At the r2SCAN+rVV10 level, a free-standing (001) slab of monoclinic (P21/c) HfO2 with 6 cation layers (adsorbate density 2 H2O/26 Å² on each face) (remark: not checked against measurements) shows an energy measured from the monoclinic (P21/c) bulk and a reservoir of free H2O at 0 K of -9.8 meV per cation.
At the HSE06 on r2SCAN+rVV10 geometries level, an unsupported (100) nanosheet comprising 6 cationic layers of orthorhombic Pca21-ZrO2 (c-axis polarization, 3 H2O added to each side of the slab, in-plane cell area 26 Å²) (remark: not checked against measurements) shows an energy measured from the monoclinic (P21/c) bulk and a reservoir of free H2O at 0 K of -19.0 meV per cation and a bulk energy difference ΔE, parent phase minus monoclinic (P21/c) phase of 62.7 meV per cation.
At the LDA on r2SCAN+rVV10 geometries level, a freestanding Hf0.5Zr0.5O2 membrane with (100) faces and 6 cation layers, derived from the antipolar orthorhombic Pbca polymorph (indexing cell: 10.0 × 5.2 × 5.1 Å, cation order: alternating Hf/Zr planes, H2O coverage: 3 per 27 Å² cell on each face) (remark: not checked against measurements) shows an energy measured from the monoclinic (P21/c) bulk and a reservoir of free H2O at 0 K of -253.8 meV per cation and a bulk energy difference ΔE, parent phase minus monoclinic (P21/c) phase of 26.8 meV per cation.